Computed values

## FeAl$_6$Ge$_2$ (P$\bar{6}$2m, hexagonal)
r2SCAN results
plasma frequency: 4.47 eV
square root of the mean-square Fermi velocity: 8.18 ×10⁵ m/s
ρ$_{0λ}$ product: 21.3 ×10⁻¹⁶ Ω m²
ω$_p$,min: 3.05 eV
ω$_p$,max: 6.42 eV
ρλ along the most favorable axis: 11.1 ×10⁻¹⁶ Ω m²

## CaY$_4$S$_6$ (Cmcm, orthorhombic)
r2SCAN results
plasma frequency: 2.86 eV
square root of the mean-square Fermi velocity: 4.95 ×10⁵ m/s
ρ$_{0λ}$ product: 32.0 ×10⁻¹⁶ Ω m²
ω$_p$,min: 0.63 eV
ω$_p$,max: 3.64 eV
ρλ along the most favorable axis: 20.8 ×10⁻¹⁶ Ω m²

## Au$_2$Sn (I4/mmm, tetragonal)
r2SCAN results
plasma frequency: 7.44 eV
square root of the mean-square Fermi velocity: 12.2 ×10⁵ m/s
ρ$_{0λ}$ product: 11.3 ×10⁻¹⁶ Ω m²
ω$_p$,min: 6.30 eV
ω$_p$,max: 7.94 eV
ρλ along the most favorable axis: 10.2 ×10⁻¹⁶ Ω m²

## La4Sn5Ge2 (P2/m)
r2SCAN results
plasma frequency: 3.10 eV
square root of the mean-square Fermi velocity: 5.30 ×10⁵ m/s
ρ$_{0λ}$ product: 28.9 ×10⁻¹⁶ Ω m²
ω$_p$,min: 2.55 eV
ω$_p$,max: 3.96 eV
ρλ along the most favorable axis: 19.5 ×10⁻¹⁶ Ω m²

## SrCa$_3$Ag$_4$ (Pmm2, orthorhombic)
r2SCAN results
plasma frequency: 4.23 eV
square root of the mean-square Fermi velocity: 5.55 ×10⁵ m/s
ρ$_{0λ}$ product: 17.6 ×10⁻¹⁶ Ω m²
ω$_p$,min: 3.66 eV
ω$_p$,max: 4.96 eV
ρλ along the most favorable axis: 13.1 ×10⁻¹⁶ Ω m²

## Sc$_6$C$_2$NS$_3$ (C2/m, monoclinic)
r2SCAN results
plasma frequency: 3.46 eV
square root of the mean-square Fermi velocity: 6.26 ×10⁵ m/s
ρ$_{0λ}$ product: 26.0 ×10⁻¹⁶ Ω m²
ω$_p$,min: 3.12 eV
ω$_p$,max: 3.65 eV
ρλ along the most favorable axis: 23.7 ×10⁻¹⁶ Ω m²

## Ba$_2$Sc$_3$Sn$_4$ (P2$_1$/c, monoclinic)
r2SCAN results
plasma frequency: 0.76 eV
square root of the mean-square Fermi velocity: 1.78 ×10⁵ m/s
ρ$_{0λ}$ product: 178 ×10⁻¹⁶ Ω m²
ω$_p$,min: 0.50 eV
ω$_p$,max: 0.93 eV
ρλ along the most favorable axis: 129 ×10⁻¹⁶ Ω m²

## La$_3$AcRu (C2/m, monoclinic)
r2SCAN results
plasma frequency: 2.25 eV
square root of the mean-square Fermi velocity: 2.49 ×10⁵ m/s
ρ$_{0λ}$ product: 27.1 ×10⁻¹⁶ Ω m²
ω$_p$,min: 2.13 eV
ω$_p$,max: 2.33 eV
ρλ along the most favorable axis: 26.3 ×10⁻¹⁶ Ω m²

## Ni7Al (Fm-3m)
r2SCAN results
plasma frequency: 5.22 eV
square root of the mean-square Fermi velocity: 3.28 ×10⁵ m/s
ρ$_{0λ}$ product: 6.97 ×10⁻¹⁶ Ω m²
transport spin polarization P$_t$: 10 %

## Rh$_6$ZnAl$_5$ (Cmmm, orthorhombic)
r2SCAN results
plasma frequency: 4.69 eV
square root of the mean-square Fermi velocity: 9.01 ×10⁵ m/s
ρ$_{0λ}$ product: 22.7 ×10⁻¹⁶ Ω m²
ω$_p$,min: 4.49 eV
ω$_p$,max: 4.85 eV
ρλ along the most favorable axis: 20.5 ×10⁻¹⁶ Ω m²

## SrRuGe (P4/nmm)
r²SCAN+rVV10 results
plasma frequency: 1.31 eV
square root of the mean-square Fermi velocity: 2.53 ×10⁵ m/s
ρ$_{0λ}$ product: 75.4 ×10⁻¹⁶ Ω m²
ω$_p$,min: 0.75 eV
ω$_p$,max: 1.51 eV
ρλ along the most favorable axis: 58.0 ×10⁻¹⁶ Ω m²

## Mg$_3$In$_{11}$ (Immm, orthorhombic)
r2SCAN results
plasma frequency: 6.06 eV
square root of the mean-square Fermi velocity: 9.55 ×10⁵ m/s
ρ$_{0λ}$ product: 13.7 ×10⁻¹⁶ Ω m²
ω$_p$,min: 4.90 eV
ω$_p$,max: 6.63 eV
ρλ along the most favorable axis: 11.8 ×10⁻¹⁶ Ω m²